Computed values

Calculations on CuAu-I ordered InGaAs2 (space group P-4m2) (+2% uniaxial strain along [001]) with hybrid DFT (HSE06) yield a theoretical VBM–CBM gap of 0.6 eV. In experiments on Ga0.5In0.5As (alloy, F-43m), the band gap is 0.72 eV (polycrystal, 300 K, direct, n = 5e16 to 2.5e18 cm-3, photoconductivity). Calculations on Zr₂CoAl₈ (space group #123) with DFT (PBEsol) yield an intrinsic resistivity at 300 K of 14 uOhm cm. Calculations on HfSnO₄ (space group #31) with DFT (PBEsol) yield a modulus of rigidity (Hill average) of 94.27 GPa, a Hill Young's modulus EH of 244.4 GPa, a VRH Poisson's ratio of 0.296, a polycrystalline longitudinal elastic wave velocity vl of 5.744 km/s and a polycrystalline transverse sound velocity of 3.091 km/s. Calculations on ZrPtZn₂ (space group #216) with DFT (PBEsol) yield a mean atomic volume of 16 Å³/atom. With DFT (r2SCAN), we obtain for Ta₅W (space group #65) a mean atomic volume of 18 Å³/atom. With PET-MAD-S 1.6 (machine-learned potential), we obtain for HfRhCuSi2 (space group F222) a highest Γ-point phonon frequency of the simulation cell of 534.2 cm-1. With MACE-MPA-0+D3(BJ) (machine-learned potential), we obtain for wolframite-type nickel(II) molybdate ((001)-plane biaxial strain: -3%) (remark: not the ground state) an energy difference ΔE with respect to the unstrained lattice of 18.39 meV per atom and an average in-plane stress (tensile positive) of -9.505 GPa. Calculations on Rb₂InScS₄ (space group #164) with DFT (LDA) yield an enthalpy of formation of -1.5 eV atom⁻¹. With r2SCAN+SOC, we obtain for Pt₃RhCu₂Al₆ (space group #107) a density of states N(E) averaged over approximately EF ± 0.4 eV of 0.330 states/eV per atom. Calculations on WTa₃ (space group #65) with DFT (PBEsol) (remark: without LO-TO splitting) yield an ω_max(Γ) of 179 cm-1. With hybrid DFT (HSE06), we obtain for RuPdZn₂ (space group #225) a theoretical VBM–CBM gap of 0.0 eV. Calculations on La₃ZnIn₂ (space group #123) ((001)-plane biaxial strain: +0.75%) with DFT (LDA) yield a density of states N(E) averaged over approximately EF ± 0.2 eV of 0.853 states/eV per atom, an energy difference ΔE with respect to the unstrained lattice of 0.379 meV per atom and an average in-plane stress (tensile positive) of 0.348 GPa.